tetragonal barium tungsten oxide
functional: r²SCAN0
calculated energy band gap: 7.56 eV

Ga₂SiO₅ (Pnnm, no. 58)
functional: DFT-r2SCAN
Λ50 at 300 K (phonon BTE, r2SCAN): 52.9 nm
Tr(κL)/3 of the isotopically pure material at 300 K (BTE, r2SCAN functional): 5.38 W m⁻¹ K⁻¹
four-phonon scattering fraction for heat-carrying modes at 300 K from the Boltzmann transport equation with r2SCAN: 12.9 %